| Formula | Space group | Case | Theory | Remark | Net p spin on the atom (in its PAW sphere) [electrons] |
|---|---|---|---|---|---|
| α-quartz SiO2 | P3221 | As on Si's site next to F on O's site, charge -1, spin 1/2, about C1 symmetry, nucleus: O with 1 Si at 1.58 Å and 1 As at 1.90 Å, part of the defect, 1.9 Å from the atom with the most spin | HSE | this charge is never the stable one | 0.050 |